We ran r2SCAN on orthorhombic CrLuO$_3$ [Pnma] and found that its weak magnetisation μ0M is 18.5 mT.

When lanthanum orthoferrite (FeLaO$_3$) is calculated with r2SCAN+U, the weak magnetisation μ0M is 6.5 mT.

We ran r2SCAN on Ca2ScOsO6 [P21/c] and found that its weak magnetisation μ0M is 7.2 mT.

When FeOsO4 [P21212] is calculated with r2SCAN+U, the weak magnetisation μ0M is 0 mT.

We ran r2SCAN+U on orthorhombic CrF$_3$ [Fddd] and found that its weak magnetisation μ0M is 3.0 mT.

We ran r2SCAN on monoclinic O$_6$OsSr$_2$Y [P2$_1$/c] and found that its weak magnetisation μ0M is 5.4 mT.